[rVV10] ScIrPtZn (F-43m, cubic): DOS near EF (about ±0.4 eV) = 0.371 states/eV per atom
[rev-vdW-DF2] Pt9CuZn2 (P4/mmm, tetragonal), neutral Cu_Pt defect (site 1 of 4), 48-atom cell: DOS near EF (about ±0.4 eV) = 0.780 states/eV per atom
[optB88-vdW] CaMg3 (P63/mmc): DOS near EF (about ±0.4 eV) = 0.613 states/eV per atom
[r²SCAN] ordered La4As2.5P0.5 (I-4, tetragonal), neutral Va_As defect (site 2 of 2), 28-atom cell: DOS near EF (about ±0.4 eV) = 0.890 states/eV per atom
[LDA] Sr2Pd3Ge (R-3m), neutral Pd vacancy, 24-atom cell: DOS near EF (about ±0.4 eV) = 0.437 states/eV per atom
[r2SCAN+D3(BJ)-ATM] LuLaO2 (R-3m, rhombohedral), neutral Va_La defect, 28-atom cell: DOS near EF (about ±0.4 eV) = 0.271 states/eV per atom
[HSE] ZrCu4Al8 (Immm, orthorhombic), neutral Va_Al defect (14-fold site), 26-atom cell: DOS near EF (about ±0.4 eV) = 0.238 states/eV per atom
[r²SCAN] NbW3Mo2 (P4/mmm, tetragonal): DOS near EF (about ±0.4 eV) = 0.452 states/eV per atom
[GGA-PBEsol] La12Pd25PtZn8 (Pm-3m, cubic): DOS near EF (about ±0.4 eV) = 0.382 states/eV per atom
[GGA-PBEsol] Ga (Cmcm, orthorhombic), (1 1 0) surface plane, 15.7 Å film: DOS near EF (about ±0.4 eV) = 0.377 states/eV per atom
[OFR2] TiHf2NbO8 (P1, triclinic), neutral Hf_i defect, 36-atom cell: DOS near EF (about ±0.4 eV) = 0.255 states/eV per atom, spin polarization ratio near the Fermi energy = 24.70 %, total magnetization of the cell = 1.74 μB, max. atomic spin moment ms = 0.560 μB
[HSEsol] HfPtAl (P-62c, hexagonal), Au_Pt defect (9-fold site), 1 in 12: DOS near EF (about ±0.4 eV) = 0.268 states/eV per atom
[rMS-RPBEl] Ca2Ag (I4/mmm, tetragonal): DOS near EF (about ±0.4 eV) = 0.803 states/eV per atom
[r²SCAN] BaZnIn3 (I4mm, tetragonal), neutral In_Ba defect, 25-atom cell: DOS near EF (about ±0.4 eV) = 0.373 states/eV per atom
[HSE] Ga4Al4N7As (Cm, monoclinic), B_Al defect (site 1 of 4), 1 in 8: DOS near EF (about ±0.4 eV) = 0.019 states/eV per atom
[rev-vdW-DF2] TiTaNi2Si2 (Amm2, orthorhombic): DOS near EF (about ±0.4 eV) = 0.642 states/eV per atom
[r²SCAN] ordered HfZr0.5Ti0.5N (Amm2, orthorhombic): DOS near EF (about ±0.4 eV) = 0.429 states/eV per atom
[vdW-DF-cx] ZrIrAs (Imm2, orthorhombic), neutral As_i defect, 24-atom cell: DOS near EF (about ±0.4 eV) = 0.409 states/eV per atom
[LAK] TiPtAu (I4mm, tetragonal), neutral Ti_Au defect, 27-atom cell: DOS near EF (about ±0.4 eV) = 0.617 states/eV per atom
[HSE] Hf2TiNi4Si4 (Immm, orthorhombic), neutral Si_Ni defect, 33-atom cell: DOS near EF (about ±0.4 eV) = 0.304 states/eV per atom
[rMS-RPBEl] ZrCu2Zn (Fm-3m), neutral Zr vacancy, 32-atom cell: DOS near EF (about ±0.4 eV) = 0.495 states/eV per atom
[HSE] ZrMo2B4 (C2/m, monoclinic): DOS near EF (about ±0.4 eV) = 0.273 states/eV per atom
[mBEEF] CeNiB4 (I4/mmm): DOS near EF (about ±0.4 eV) = 0.967 states/eV per atom
[OFR2] 1T-SiTe2: DOS near EF (about ±0.4 eV) = 0.442 states/eV per atom